crystal  symmetry  functional  V/N [Å³/atom]
BeSiAs2  R3m  LDA  18.5